Computed values

Q: What does r2SCAN+rVV10 give for ZrOSe [R-3m]?
A: The total magnetic moment per atom is 0.00 μ_B/atom.

Q: What does r2SCAN give for YNbCo [P-62m]?
A: The total magnetic moment per atom is 0.04 μ_B/atom.

Q: What does r2SCAN give for the (100) surface of MoMn4C2 [C2/c]?
A: The E_surf is 2.44 J m⁻².

Task: estimate the r2SCAN result for Mn₂Ti₃N₃ [I4/mmm].
Answer: formation energy from the elements -1.40 eV per atom

Q: What does r2SCAN+rVV10 give for ScIn₃Se₆ [P-4m2]?
A: The total magnetic moment per atom is 0.00 μ_B/atom.

Q: What does r2SCAN give for BeAlO(PO4) [Pnma]?
A: The total magnetic moment per atom is 0.00 μ_B/atom.

Q: What does r2SCAN give for CoNi₅ [F-43m]?
A: The largest site-resolved magnetic moment is 2.19 Bohr magnetons, the μ_0M_s is 0.93 T, the unsigned degree of spin polarisation at EF is 76 % and the energy change from FM to the most stable non-FM ordering is 39 meV per magnetic atom.

Task: estimate the HSEsol result for Na₄Li₇Cu₃SnTe₉ [C222₁].
Answer: calculated Eg 1.14 eV

Task: estimate the PBEsol result for Ni2AlSi [Fm-3m].
Answer: theoretical density 6.41 g/cc, E_hull (compound itself excluded from the hull) 43 meV atom⁻¹ and DOS(EF) 0.29 per eV per atom

Task: estimate the r2SCAN+rVV10 result for Mn₂VSbTe₂ [Cmcm].
Answer: theoretical density 6.58 g/cc, E_hull (compound itself excluded from the hull) 65 meV atom⁻¹, cohesion energy 3.67 eV per atom and DOS(EF) 0.37 per eV per atom

Q: What does r2SCAN+rVV10 give for Ca₃Mn₄Bi₄Te [R-3m]?
A: The compression modulus is 43 GPa.

Task: estimate the r2SCAN+rVV10 result for Ti2O3(SO4) [C2/m].
Answer: theoretical density 3.00 g/cc, E_hull (compound itself excluded from the hull) 112 meV atom⁻¹ and cohesion energy 5.77 eV per atom

Q: What does r2SCAN+U give for CuFeRh₂O₅ [Cmc2₁]?
A: The theoretical density is 6.65 g/cc and the E_hull (compound itself excluded from the hull) is 54 meV atom⁻¹.

Task: estimate the r2SCAN result for V₃Mn₂Fe [Cmmm].
Answer: cell volume per atom 13.3 A^3/atom

Task: estimate the r2SCAN+U result for Y₂FeMoO₆ [P2₁/c].
Answer: theoretical density 5.93 g/cc and E_hull (compound itself excluded from the hull) 29 meV atom⁻¹

Task: estimate the r2SCAN result for TmPtScO₅ [P-1].
Answer: theoretical density 8.64 g/cc and E_hull (compound itself excluded from the hull) 76 meV atom⁻¹